| Formula | Case | Functional | Remark | Result |
|---|---|---|---|---|
| w-GaN(0001) capacitor with SrO-terminated SrVO₃(001) electrodes under short-circuit boundary conditions | monodomain film of 8 cation layers, SrVO₃ in the cubic perovskite structure strained to match it, abrupt interfaces | r2SCAN+rVV10 | not checked against measurements; an electrode reconstructed; carriers spilled into the film in r2SCAN+rVV10, so barriers and fields reflect a pinned band edge, not the interface | normal component of the zero-field polarization for the geometry of the film's central layers, measured from the centrosymmetric layered hexagonal structure 125.5 μC/cm² |
| wurtzite Al₀.₈₆B₀.₁₄N(0001) capacitor with short-circuited Cu(111) electrodes | single-domain film of 8 cation layers, minority cations ordered in zigzag chains, sharp interfaces, fcc Cu electrodes strained to the film lattice | r2SCAN+rVV10 | not checked against measurements; the electrode is strained by up to 6.1% | normal component of the zero-field polarization for the geometry of the film's central layers, measured from the centrosymmetric layered hexagonal structure 136.4 μC/cm²; electric flux density at the center of the film 134.9 μC/cm²; out-of-plane strain at the film center relative to bulk with the same in-plane lattice parameters 0.0 % |